First-principles data

Crystal & Space group & Case & Functional & Calculated E$_g$ [eV] & measured \\
\hline
HfZrSi$_2$O$_8$ & I-4 & -1.2% (001) biaxial strain & DFT-r2SCAN & 4.91 & - \\
AuPdSn & F-43m & cell parameters taken from AuInSn & DFT-HSE06 & 0.00 & - \\
germanium carbide & P-6m2 & -3% (0001) biaxial strain & DFT-r2SCAN & 0.52 & - \\
MnP-type iridium monosilicide & Pnma & - & DFT-HSE06 & 0.00 & - \\
CdZn$_3$STe$_3$ & R3m & - & DFT-HSE06 & 1.74 & - \\
LuCo2Ge2 & I4/mmm & +1.5% uniaxial strain along [001] & DFT-HSE06 & 0.00 & - \\
Pb$_4$SnS$_3$Se$_2$ & I4mm & - & DFT-HSE06 & 0.31 & - \\
RbBaBi & P63/mmc & on the lattice of RbBaSb & HSEsol & 0.60 & - \\
Cu$_2$HgZrSe$_2$Te$_2$ & Fmm2 & - & AM05 & 0.21 & - \\
B33 HfNi & - & - & PBEsol+DMFT & 0.00 & - \\
Zn$_2$GeSiN$_4$ & I-42m & -3% [001] uniaxial strain, lateral dimensions fixed & LAK & 2.87 & - \\
tetragonal PTO & - & +1% (100) biaxial strain & DFT-HSE06 & 3.09 & - \\
AlB2-type hafnium diboride & P6/mmm & -1.5% uniaxial deformation along [11-20] & TPSS & 0.00 & unstrained HfB2 (P6/mmm): band gap 0 eV (a metal, no gap) \\
InAl$_6$N$_7$ & R3m & - & rev-vdW-DF2 & 1.39 & - \\
CaLa$_2$Cu & R-3m & - & DFT-HSE06 & 0.00 & - \\
ScGaAl$_2$N$_4$ & Pm & at p = 16 GPa & DFT (LDA) & 3.33 & - \\
MgY$_2$F$_8$ & C2/m & +3% [010] uniaxial strain, lateral dimensions fixed & revPBE0 & 10.42 & - \\
Zr2AgCd & P4/mmm & on the lattice of Zr2AgZn & AM05 & 0.00 & - \\
BaCd2N2 & P-3m1 & - & DFT-r2SCAN & 0.24 & - \\
ZrNbAl$_4$ & F-43m & +1% (001) biaxial strain & DFT-r2SCAN & 0.00 & - \\
Ta$_2$NbSi & Ama2 & -0.5% (010) biaxial strain & DFT-HSE06 & 0.00 & - \\
HfAu$_4$Al & Cmmm & - & DFT-PBEsol & 0.00 & - \\
TaWSe$_3$Te & P3m1 & +1.5% shear deformation between [0001] and [1-100] & rMS-RPBEl & 0.00 & - \\
antiperovskite Mn4N & Pm-3m & - & HSE03 & 0.00 & - \\